the reaction AlH3(N(CH3)3)* → AlH3* + N(CH3)3* on Ru(0001) precovered with 13.8 Al per nm² (1.02 nm² cell) was studied in harmonic transition-state theory on optB88-vdW//rev-vdW-DF2 (remark: the same calculation in rev-vdW-DF2 missed its lab check on clean surfaces' barriers; an adsorbed state may be short-lived; the surface itself rearranges; no saddle, as the path falls straight to the products; may be too fast, as any rise to the separated fragments isn't counted), where its log10(k_f/s⁻¹) at 200 °C equals 10.8, its log10(k_f/s⁻¹) at 300 °C equals 11.0 and its log10(k_f/s⁻¹) at 400 °C equals 11.1. Within harmonic transition-state theory on RPBE//rev-vdW-DF2, the formation of C* and CCCCC* from open-chain C6* on the Si-terminated Mo₃Si(110) slab (chain-C6: a chain of bare carbon atoms) is found to have a log10(k_f/s⁻¹) at 200 °C of 2.5, a log10(k_f/s⁻¹) at 300 °C of 4.4, a log10(k_f/s⁻¹) at 400 °C of 5.8 and a log10(k_rev/s⁻¹) at 300 °C, per site at unit coverages of 8.0. the bond scission of adsorbed NH₂NH that gives NH₂N* and H* on molybdenum (321) was studied in harmonic transition-state theory on RPBE//rev-vdW-DF2, where its log10(k_f/s⁻¹) at 200 °C equals 4.6, its log10(k_f/s⁻¹) at 300 °C equals 6.2, its log10(k_f/s⁻¹) at 400 °C equals 7.3 and its log10(k_rev/s⁻¹) at 300 °C, per site at unit coverages equals -0.5. Within harmonic transition-state theory on RPBE//rev-vdW-DF2, the reaction NH3* + F* → NH2* + HF* on Cu(111) is found to have a log10 of the forward rate coefficient in s⁻¹ per surface site at 200 °C, for unit coverages of the reactants of 6.2, a log10 of the forward rate coefficient in s⁻¹ per surface site at 300 °C, for unit coverages of the reactants of 7.2, a log10 of the forward rate coefficient in s⁻¹ per surface site at 400 °C, for unit coverages of the reactants of 8.0 and a log10(k_rev/s⁻¹) at 300 °C, per site at unit coverages of 10.9. Within harmonic transition-state theory on rev-vdW-DF2, the elementary step cyclo-C5* → CCCCC* on the Rh(211) surface (ring-C5: a ring of bare carbon atoms) (remark: this method missed its lab check on barriers; the surface itself rearranges) is found to have a log10(k_f/s⁻¹) at 200 °C of 8.5, a log10(k_f/s⁻¹) at 300 °C of 9.3 and a log10(k_f/s⁻¹) at 400 °C of 10.0. dissociation of adsorbed Ir(C₂H₄)(acac) into adsorbed Ir(C₂H₄) and adsorbed acetylacetonate on the (111) surface of Ir (acac: acetylacetonate) was studied in harmonic transition-state theory on r²SCAN+rVV10//rev-vdW-DF2 (remark: the same calculation in rev-vdW-DF2 missed its lab check on barriers; no saddle, and the path may rise further), where its log10(k_f/s⁻¹) at 200 °C equals 7.5, its log10(k_f/s⁻¹) at 300 °C equals 8.7, its log10(k_f/s⁻¹) at 400 °C equals 9.5 and its log10(k_rev/s⁻¹) at 300 °C, per site at unit coverages equals 8.6. Within harmonic transition-state theory on RPBE//rev-vdW-DF2, SiFI(a) → SiF(a) + I(a) on CoSi(100)-Co/Si is found to have a log10(k_f/s⁻¹) at 200 °C of 10.0, a log10(k_f/s⁻¹) at 300 °C of 10.5, a log10(k_f/s⁻¹) at 400 °C of 10.8 and a log10(k_rev/s⁻¹) at 300 °C, per site at unit coverages of 11.8. the reaction Al(CH3CH(CH2)CH3)2* + RuCl4* → Al(CH3CH(CH2)CH3)2Cl* + RuCl3* on Al-terminated RuAl(100) was studied in harmonic transition-state theory on r²SCAN+rVV10//rev-vdW-DF2 (remark: the same calculation in rev-vdW-DF2 missed its lab check on barriers; the barrier may be too low, as DFT didn't follow the whole path), where its log10 of the forward rate coefficient in s⁻¹ per surface site at 200 °C, for unit coverages of the reactants equals 8.9, its log10 of the forward rate coefficient in s⁻¹ per surface site at 300 °C, for unit coverages of the reactants equals 9.5 and its log10 of the forward rate coefficient in s⁻¹ per surface site at 400 °C, for unit coverages of the reactants equals 9.9.